DFT results

aqueous cleavage of the Si-Si bond of SiH(OSiH3)2-SiH3 (a cluster model of silicon's native oxide) by water, associative mechanism, in pure water, 3 extra water molecules treated explicitly | ωB97M-V/SMD//B3LYP-D4 (remark: this method missed its lab check; the change with temperature is unreliable) | activation free energy at 80 °C (largest rise from the reactants or any earlier minimum) 109.7 kJ mol⁻¹ | per-bond log10 TST rate (rate in s⁻¹) in water alone at T = 80 °C -3.4 | activation free energy at 160 °C (largest rise from the reactants or any earlier minimum) 124.6 kJ mol⁻¹ | per-bond log10 TST rate (rate in s⁻¹) in water alone at T = 160 °C -2.1